First-principles data

With transition-state theory on r2SCAN+rVV10, we obtain for the reaction N-H* + MoO2Cl2 → N-MoO2Cl* + HCl on (001)-oriented monoclinic HfO₂ with an aminated surface of 3.8 NH₂ bridges and 3.8 OH bridges per nm² (1.06 nm² cell, gas at 10 Pa) (remark: this method missed its lab check on sticking probabilities; a higher saddle may lie on the way; the slab has a lower form) a log10 of the site-normalised net rate (s⁻¹) at 150 °C, parallel reactions not considered of 1.2, a log10 of the site-normalised net rate (s⁻¹) at 250 °C, parallel reactions not considered of 3.3, a log10 of the site-normalised net rate (s⁻¹) at 350 °C, parallel reactions not considered of 4.1 and a log10 of the site-normalised net rate (s⁻¹) at 450 °C, parallel reactions not considered of 4.0.
With transition-state theory on optB88-vdW//r2SCAN+rVV10, we obtain for the reaction Mo(cht)(CO)3 → Mo(cht)(CO)2* + CO* (Mo(cht)(CO)3 = tricarbonyl(cycloheptatriene)molybdenum) at a full inhibitor layer of butanethiol (bound by BuSH → C4H9S* + ½ H2; 6.1 per nm²) on pristine W(110) (1.48 nm² cell, gas at 10 Pa) (remark: not checked against measurements; from a constrained structure, not a true saddle; its electronic state is in doubt; the final products' energy is unknown; the inhibitors move aside, over an unknown barrier; with estimated vibrations) a log10 of the site-normalised net rate (s⁻¹) at 150 °C, parallel reactions not considered of -92.6, a log10 of the site-normalised net rate (s⁻¹) at 250 °C, parallel reactions not considered of -75.8 and a log10 of the site-normalised net rate (s⁻¹) at 350 °C, parallel reactions not considered of -64.3.
Calculations on the reaction O-H* + RuCpEt(CO)2 → O-Ru(C5H5)(CO)2* + C2H6 (RuCpEt(CO)2 = dicarbonyl(cyclopentadienyl)(ethyl)ruthenium) at a full inhibitor layer of acetic acid (bound by AcOH + OH* → C2H3O2* + H2O; 3.4 per nm²), less one molecule per cell, on amorphous SiO₂ with 4.1 OH per 100 Å² of surface (1.45 nm² cell, gas at 10 Pa) with transition-state theory on ωB97M-V//r2SCAN+rVV10 (remark: not checked against measurements; one patch of a glass that a learned potential made; the slab has a lower form; with estimated vibrations) yield a log10 of the site-normalised net rate (s⁻¹) at 150 °C, parallel reactions not considered of -11.2, a log10 of the site-normalised net rate (s⁻¹) at 250 °C, parallel reactions not considered of -9.3 and a log10 of the site-normalised net rate (s⁻¹) at 350 °C, parallel reactions not considered of -8.0.
With transition-state theory on rev-vdW-DF2//r2SCAN+rVV10, we obtain for the reaction Ru(acac)2(CO)2 → Ru(acac)(CO)2* + acac* (Ru(acac)2(CO)2 = bis(acetylacetonato)dicarbonylruthenium) at a full inhibitor layer of butanethiol (bound by BuSH → C4H9S* + ½ H2; 5.7 per nm²), less one molecule per cell, on bare Ru(0001) (1.57 nm² cell, gas at 10 Pa) (remark: not checked against measurements; from a constrained structure, not a true saddle; the final products' energy is unknown; with estimated vibrations) a log10 of the site-normalised net rate (s⁻¹) at 150 °C, parallel reactions not considered of -50.1, a log10 of the site-normalised net rate (s⁻¹) at 250 °C, parallel reactions not considered of -41.2 and a log10 of the site-normalised net rate (s⁻¹) at 350 °C, parallel reactions not considered of -35.1.